DFT results

## amorphous InGaZnO4 of low density (5.53 g/cm³), In atom (with a share of the trapped electrons; neighbours O at 2.10, 2.11, 2.48 and 2.49 Å; H at 1.95 Å; nearest metal In at 2.77 Å; 1.43 Å from the defect) at an O vacancy holding one H (charge -1; as H on metal; the missing O was bonded to 2 In and 1 Ga; nearest metals In at 1.4 Å, In at 2.1 Å, Ga at 2.7 Å, Ga at 3.2 Å and Zn at 3.2 Å)
HSE06 ΔSCF on r2SCAN geometries results
remark: not checked against measurements; a learned potential made the glass; it may ionize in a larger cell; metals trap two of the electrons, and in HSE06 such forms are almost never as stable as charge +1; without the cell's charged background, about 0.2 eV higher per unit of positive charge
In 3d core-level shift (CLS) from the mean In binding energy in the pristine film: -0.56 eV

## amorphous In-Ga-Zn-O (In:Ga:Zn = 2:3:1), metal with a share of the trapped electrons at an O vacancy holding one H (charge -1; with two electrons trapped on metals)
HSE06 ΔSCF on r2SCAN geometries results
remark: not checked against measurements; a learned potential made the glass; without the cell's charged background, about 0.2 eV higher per unit of positive charge; most sites may ionize in a larger cell; some sites include a lasting rearrangement of the glass; most sites are probably less stable than at charge +1
In 3d BE shift vs. the defect-free film's In mean (average of 5 In sites): -0.33 eV
ΔEB(In 3d) relative to the In average in the defect-free film (minimum of 5 In sites): -0.77 eV
Eb(In 3d, highest of 5 In sites) − Eb(In 3d, defect-free film mean): 0.22 eV

## amorphous In-Ga-Zn-O (In:Ga:Zn = 3:1:2), In atom (with a share of the trapped electrons; neighbours O at 2.24, 2.26, 2.29, 2.30 and 2.34 Å; nearest metal Ga at 2.61 Å; 2.34 Å from the defect) at interstitial H (charge -1; as a hydroxyl; nearest metals In at 2.3 Å, In at 2.4 Å, In at 2.4 Å, In at 2.8 Å and In at 2.9 Å)
LAK ΔSCF on r2SCAN geometries results
remark: not checked against measurements; a learned potential made the glass; it may ionize in a larger cell; metals trap two of the electrons, and in HSE06 such forms are almost never as stable as charge +1; without the cell's charged background, about 0.2 eV higher per unit of positive charge
In 3d core-level shift (CLS) from the mean In binding energy in the pristine film: -0.27 eV

## bixbyite In2O3 in Ia-3, tantalum on the indium site (Ta_In), charge +2, on the In site with 6 O at 2.13 to 2.23 Å, atom: In with 6 O at 2.15 to 2.31 Å, 3.4 Å from the defect
r2SCAN ΔSCF results
remark: such values missed their lab check, which had only other elements
In 3d BE shift referenced to the same crystallographic site in the pristine host: 0.85 eV
ΔEB(In 3d) relative to the perfect-crystal In site average: 0.81 eV
In 3d BE shift due to initial-state effects, relative to the same lattice site in the pristine bulk: 0.86 eV
final-state term of the In 3d CLS (referenced to the equivalent site in the defect-free bulk): -0.01 eV